thermal ALD of TaSi2 on Si-terminated TaSi2(10-12) from TaCp(CO)4, then SiHCl3, then H2, doses: 10 Pa for 2 s then 100 Pa for 10 s then 100 Pa for 10 s, with 5 s purges
functional: a mean-field microkinetic model on rev-vdW-DF2 (worse than guessing on published processes)
remark: this model missed its lab check; the model has no sink for the precursor's carbon, so any that stays limits growth; saturation is unsure, as dense layers rebuild the surface; etching, with solid TaC favoured; that may be false, as this functional puts deposition too far uphill
net Si gain per ALD cycle at a substrate temperature of 400 °C: -3.5 atoms/nm²
net Ta gain per ALD cycle at a substrate temperature of 400 °C: -1.7 atoms/nm²

thermal ALD of TiSi2 on Si-terminated C54-TiSi2(111) from Ti(N(CH3)2)2Cl2, then SiH3CH3, doses: 10 Pa for 2 s then 100 Pa for 10 s, with 5 s purges
functional: a mean-field microkinetic model on rev-vdW-DF2 (worse than guessing on published processes)
remark: this model missed its lab check; growth from the precursor alone may be false; the model has no sink for the precursor's carbon, so any that stays limits growth; saturation is unsure, as dense layers rebuild the surface; no growth of TiSi2, with solid C favoured; that may be false, as this functional puts deposition too far uphill; the precursor alone deposits more if its residues can form a compound
net Si gain per ALD cycle at a substrate temperature of 400 °C: 0.00 atoms/nm²
net Ti gain per ALD cycle at a substrate temperature of 400 °C: 0.00 atoms/nm²

thermally activated (plasma-free) ALD of WSi2 on tetragonal WSi2(112) with Si termination, half-cycles in the order WF6, SiH2Cl2, doses: 10 Pa for 2 s then 100 Pa for 10 s, with 5 s purges
functional: a mean-field microkinetic model on r2SCAN+rVV10//rev-vdW-DF2 (worse than guessing on published processes)
remark: this model missed its lab check; some by-products' volatility is assumed; saturation is unsure, as dense layers rebuild the surface; no growth of WSi2; that may be false, as this functional puts deposition too far uphill
net Si gain per ALD cycle at a substrate temperature of 100 °C: 0.00 atoms/nm²
net W gain per ALD cycle at a substrate temperature of 100 °C: 0.00 atoms/nm²
net Si gain per ALD cycle at a substrate temperature of 300 °C: 0.00 atoms/nm²
net W gain per ALD cycle at a substrate temperature of 300 °C: 0.00 atoms/nm²
net Si gain per ALD cycle at a substrate temperature of 400 °C: 0.00 atoms/nm²
net W gain per ALD cycle at a substrate temperature of 400 °C: 0.00 atoms/nm²